Compound, Case, Method, Remark, Result
(101) face of α-cristobalite (SiO2) bearing 4.9 single silanols (≡Si–OH) per square nanometre, "reaction O-Si(SiCl3)Cl2* + H2O → O-SiCl2(OH)* + SiHCl3 (co-reactant's ligand exchange; following O-H* + Si2Cl6 → O-Si(SiCl3)Cl2* + HCl; the grafted Si is bonded to one O of the surface; SiCl3 = trichlorosilyl), simulation box cross-sectional area: 1.63 nm2", transition-state theory on HSE06-D3(BJ)//r²SCAN+rVV10 with a ωB97M-V cluster correction, r2SCAN+rVV10 missed its lab check on barriers; a higher saddle may lie on the way; other bonds change too, log10 of the first-order rate constant in s⁻¹ for barrier crossing from the adsorbed state at 300 °C -2.6; log10 of the first-order rate constant in s⁻¹ for barrier crossing from the adsorbed state at 400 °C -0.4
β-Si3N4(0001) with 6.0 NH2 and 6.0 NH per nm², "etch step (*N)2(*NH)SiF + HF(g) + HF(g) → (*N)2SiF2···*NH2 + HF(g) (HF adding across the Si-N back bond (to *NH), with a second HF as the proton's relay), 1.50 nm² cell", transition-state theory on ωB97M-V//r²SCAN+rVV10, r2SCAN+rVV10 missed its lab check on barriers; a higher saddle may lie on the way; the products lie above the transition state, log10 of the first-order rate constant in s⁻¹ for reaction of the adsorbed reactant at 25 °C -6.1; log10 of the first-order rate constant in s⁻¹ for reaction of the adsorbed reactant at 250 °C 1.7; log10 of the first-order rate constant in s⁻¹ for reaction of the adsorbed reactant at 600 °C 5.8
OH-terminated α-Al2O3(0001) with a bridging-OH coverage of 15.3 per nm², "reaction O-SiMe3* + [AlMe2(OiPr)]2 → O-Al2Me3(OiPr)2* + SiMe4 (inhibitor's displacement; following O-H* + SiMe3(NMe2) → O-SiMe3* + HNMe2; the grafted Si is bonded to one O of the surface), slab model with a 1.37 nm² lateral cell", transition-state theory on ωB97M-V//r²SCAN+rVV10, not checked against measurements, "log₁₀ of the first-order rate constant for reaction from the adsorbed state, in s⁻¹, at 100 °C -42.0; log₁₀ of the first-order rate constant for reaction from the adsorbed state, in s⁻¹, at 200 °C -30.5; log₁₀ of the first-order rate constant for reaction from the adsorbed state, in s⁻¹, at 300 °C -23.0; log₁₀ of the first-order rate constant for reaction from the adsorbed state, in s⁻¹, at 400 °C -17.7"